Formula  System  Functional  Remark  Energy difference from the polar Pca2_1 phase, E − E(Pca2_1) [meV per formula unit]
monoclinic (P21/c) ZrO2 with Eu on 12.5% of the cation sites and compensating vacancies on 3.12% of the O sites  stress-free, one quasi-random Zr28Eu4O62 cell  HSE06 on r2SCAN+rVV10 geometries  not checked against measurements; a more distorted form of the stress-free polar phase is lower  -46.7
V,N-codoped t-ZrO2 (P42/nmc) with 6.25% V on the cation sublattice and 3.12% N on the anion sublattice  stress-free, one quasi-random Zr30V2O62N2 cell  HSE06 on r2SCAN+rVV10 geometries  the same calculation in r2SCAN+rVV10 missed its lab check  10.6